Simulation summary

1. bond scission of adsorbed SiF2N(CH3)2 that gives N(CH3)2* and SiF2* on the Si-terminated (111) surface of CoSi2: rev-vdW-DF2 (remark: this method missed its lab check) forward barrier Ea,fwd, referenced to the adsorbed reactant 0.93 eV
2. surface product of Ru(tmm)(CO)3 + O-H* → O-Ru(CO)3(tmm·H)* on a-TiO2 with 4.1 OH sites per square nanometer, reaction Ru(CO)3(tmm·H)* + H2 → RuH(CO)3* + tmm·H2, 1.46 nm² supercell, gas pressure 10 Pa: transition-state theory on r2SCAN+rVV10 (remark: not checked against measurements; one patch of a glass that a learned potential made; with estimated vibrations) base-10 logarithm of the Arrhenius A factor for reaction from the adsorbed precursor state in s⁻¹ at 250 °C 11.8, lg(k/s⁻¹) for the reaction starting from the adsorbed state, 250 °C -0.3
3. *C2H2 → *CHC + *H over Pt(111): harmonic transition-state theory on r2SCAN+rVV10//rev-vdW-DF2 (remark: the same calculation in rev-vdW-DF2 missed its lab check on barriers) lg(k_fwd/s⁻¹) at 200 °C 1.6, lg(k_fwd/s⁻¹) at 300 °C 3.6, lg(k_fwd/s⁻¹) at 400 °C 5.1, log10 of the reverse rate constant in s⁻¹ at 300 °C, per site at unit coverages 6.0, log10 γ at 300 °C, γ = reaction probability per gas-surface collision 0.0
4. gaseous CoClBr2⁺, quartet, rearranged, cation of: dibromochlorocobalt: ωB97X-D3(BJ) net Hirshfeld charge on the Co atom 0.52 e, net Hirshfeld charge on the Cl atom -0.11 e, partial charge per Br atom (Hirshfeld) 0.30 e, Hirshfeld spin population on the Co atom 2.70, Hirshfeld spin population on the Cl atom 0.21, Hirshfeld ρs per Br atom 0.05
5. platinum dialuminide [Fm-3m], antisite Al on the Pt sublattice: PBEsol + dilute-defect thermodynamics (remark: not checked against measurements) effective defect formation energy in the stoichiometric compound at low temperature 1.22 eV
6. NaSn2As2 [R-3m], r2SCAN structure: LAK (remark: without dispersion, so weakly bound layers or chains may lie too far apart) ⟨vF⟩ 5.14 ×10⁵ m/s
7. α-cristobalite SiO2(101) with 4.9 single silanols per nm², reaction O-TaCl4* + H → O-TaCl3* + HCl (ligand's removal by a hydrogen atom; following O-H* + TaCl5 → O-TaCl4* + HCl; the grafted Ta is bonded to one O and one OH of the surface), 1.63 nm² cell: rev-vdW-DF2//r2SCAN+rVV10 (remark: not checked against measurements; no other adsorption site was searched) adsorption energy E_ads of the reactant (negative = exothermic) -0.07 eV
8. Si(100)-(2×1), with one Cl on each dimer atom, reaction SnCl4 → SnCl3* + Cl* (opening one of the surface's Si-Si bonds), 1.18 nm² cell, gas at 10 Pa: transition-state theory on HSE06-D3(BJ)//r2SCAN+rVV10 (remark: r2SCAN+rVV10 missed its lab check on sticking probabilities; a lower path may exist; its electronic state is in doubt) Arrhenius activation energy referenced to the adsorbed state at 250 °C 2.44 eV, lg(k/s⁻¹) for the reaction starting from the adsorbed state, 250 °C -10.8, log10(k_−1/s⁻¹) for the reverse step at 250 °C 4.8, log10 of forward reaction events per site per second at 250 °C, disregarding the reverse reaction -19.7